[DFT-r2SCAN] ZrMoGe (space group Pnma), (001) surface, 4.1 Å film: nearest-neighbor distance averaged over all atoms = 2.665 Å, z_max − z_min of the slab's atomic positions = 2.591 Å, minimum interatomic distance = 2.592 Å
[DFT-r2SCAN] Pd3Pt5 (space group P4/mmm), (110) surface plane, thickness t = 3.9 Å: nearest-neighbor distance averaged over all atoms = 2.688 Å, z_max − z_min of the slab's atomic positions = 2.025 Å, minimum interatomic distance = 2.619 Å
[DFT-r2SCAN] Al2VO5 (space group Cmcm), (010) surface, 9.3 Å film: nearest-neighbor distance averaged over all atoms = 1.802 Å, z_max − z_min of the slab's atomic positions = 8.415 Å, minimum interatomic distance = 1.691 Å
[DFT-PBEsol] Al2Mo2Ti, (100) film, ≈10-Å-thick layer with the outermost Al substituted by Pt, indices in the ordered crystal's lattice basis: nearest-neighbor distance averaged over all atoms = 2.543 Å, thickness between the outermost atoms = 8.591 Å, nearest-neighbour distance from a substitution site to the rest of the slab = 2.564 Å
[DFT-r2SCAN] GaMn4Hf5 (space group P4/mmm), (110) surface plane, thickness t = 6.7 Å: nearest-neighbor distance averaged over all atoms = 2.749 Å, z_max − z_min of the slab's atomic positions = 5.549 Å, minimum interatomic distance = 2.696 Å
[DFT-r2SCAN] WNbSi2C4 (space group P3m1), (11-20) surface plane, thickness t = 4.7 Å: nearest-neighbor distance averaged over all atoms = 1.890 Å, z_max − z_min of the slab's atomic positions = 3.462 Å, minimum interatomic distance = 1.769 Å
[DFT-HSE06] Ga3AlPSb3 (space group P3m1), (11-20) surface, 6.3 Å film: nearest-neighbor distance averaged over all atoms = 2.525 Å, z_max − z_min of the slab's atomic positions = 4.851 Å, minimum interatomic distance = 2.305 Å
[r2SCAN+rVV10] ZnPbO2 (space group P4mm), sheet, 2 layers thick: nearest-neighbor distance averaged over all atoms = 2.136 Å, thickness between the outermost atoms = 23.86 Å, average interlayer spacing = 13.33 Å
[DFT-r2SCAN] Ta4PtNi (space group P4/mcc), (101) surface, 3.9 Å film: nearest-neighbor distance averaged over all atoms = 2.545 Å, z_max − z_min of the slab's atomic positions = 2.288 Å, minimum interatomic distance = 2.446 Å
[DFT-r2SCAN] Ni2Zr3Sc2 (space group C2/m), (110) surface plane, thickness t = 9.3 Å: nearest-neighbor distance averaged over all atoms = 2.532 Å, z_max − z_min of the slab's atomic positions = 8.209 Å, minimum interatomic distance = 2.460 Å
[DFT-r2SCAN] BiCuSr (space group P63/mmc), (11-20) surface plane, thickness t = 9.2 Å: nearest-neighbor distance averaged over all atoms = 2.808 Å, z_max − z_min of the slab's atomic positions = 7.276 Å, minimum interatomic distance = 2.564 Å
[DFT-PBEsol] BaSi2 (space group C2/m), (010) surface, 4.2 Å film: nearest-neighbor distance averaged over all atoms = 2.606 Å, z_max − z_min of the slab's atomic positions = 2.750 Å, minimum interatomic distance = 2.279 Å
[DFT-r2SCAN] CoMo4Nb5 (space group P4/mmm), (110) surface plane, thickness t = 6.8 Å: nearest-neighbor distance averaged over all atoms = 2.684 Å, z_max − z_min of the slab's atomic positions = 4.534 Å, minimum interatomic distance = 2.516 Å
[DFT-r2SCAN] In5AuPd6 (space group Immm), (001) surface plane, thickness t = 20.5 Å: nearest-neighbor distance averaged over all atoms = 2.773 Å, z_max − z_min of the slab's atomic positions = 18.83 Å, minimum interatomic distance = 2.711 Å
[DFT-r2SCAN] Cu6NiPt (space group C2/m), (010) surface plane, thickness t = 3.6 Å: nearest-neighbor distance averaged over all atoms = 2.428 Å, z_max − z_min of the slab's atomic positions = 1.893 Å, minimum interatomic distance = 2.402 Å
[DFT-r2SCAN] InAu2Mg4 (space group R-3m), (10-11) surface plane, thickness t = 4.0 Å: nearest-neighbor distance averaged over all atoms = 2.684 Å, z_max − z_min of the slab's atomic positions = 3.506 Å, minimum interatomic distance = 2.612 Å
[DFT-r2SCAN] In6Zr5Hf (space group Immm), (001) surface plane, thickness t = 6.6 Å: nearest-neighbor distance averaged over all atoms = 3.104 Å, z_max − z_min of the slab's atomic positions = 4.605 Å, minimum interatomic distance = 3.088 Å
[r2SCAN+D3(BJ)] KOsOCl4 (space group C2/m), sheet, 2 layers: nearest-neighbor distance averaged over all atoms = 2.315 Å, thickness between the outermost atoms = 9.162 Å, average interlayer spacing = 5.815 Å
[DFT-PBEsol] CaPd2SiP (space group I4mm), (100) surface, 4.1 Å film: nearest-neighbor distance averaged over all atoms = 2.413 Å, z_max − z_min of the slab's atomic positions = 2.733 Å, minimum interatomic distance = 2.297 Å
[DFT-PBEsol] NiCo2Ru2Si10, (110) film, ≈9-Å-thick layer with the outermost Co substituted by Ir, indices in the ordered crystal's lattice basis: nearest-neighbor distance averaged over all atoms = 2.318 Å, thickness between the outermost atoms = 8.691 Å, nearest-neighbour distance from a substitution site to the rest of the slab = 2.303 Å
[DFT-HSE06] SnIn2TeO8 (space group Cmmm), (010) surface plane, thickness t = 10.5 Å: nearest-neighbor distance averaged over all atoms = 1.972 Å, z_max − z_min of the slab's atomic positions = 9.553 Å, minimum interatomic distance = 1.892 Å
[DFT-r2SCAN] BaPbF6 (space group R-3), (11-20) surface, 11.1 Å film: nearest-neighbor distance averaged over all atoms = 2.166 Å, z_max − z_min of the slab's atomic positions = 10.44 Å, minimum interatomic distance = 2.064 Å
[r2SCAN+D3(BJ)] SnZrS4 (space group C2/m), sheet, 1L: nearest-neighbor distance averaged over all atoms = 2.541 Å, thickness between the outermost atoms = 3.093 Å, unit-cell edge length a = 3.666 Å, lattice constant b = 12.76 Å
[HSE06+D3] NbSe2I2 (space group C2/m), sheet, 2 layers thick: nearest-neighbor distance averaged over all atoms = 2.613 Å, thickness between the outermost atoms = 11.52 Å, average interlayer spacing = 7.174 Å